Simulation summary

[MACE-MPA-0 (machine-learned potential)] intermetallic Ta₂Pd₄Au₃ in C2/m: B_0 = 201 GPa